crystal	symmetry	functional	result
chalcopyrite beryllium silicon nitride	-	HSE06	calculated electronic band gap 4.87 eV
cubic potassium lithium rhodium hydride K2LiRhH6	Fm-3m	r2SCAN	net magnetic moment μ 0.00 μ_B/atom